Calculated properties

When an As atom occupying a Ga lattice site (As_Ga) in GaN (in the q = +2 charge state) is calculated with DFT (r2SCAN), the As off-centering distance d_off is 0.00 angstrom. When As on Al's site in alpha-Al2O3 (R-3c) (charge +2) is calculated with DFT (r2SCAN), the As off-centering distance d_off is 0.06 angstrom.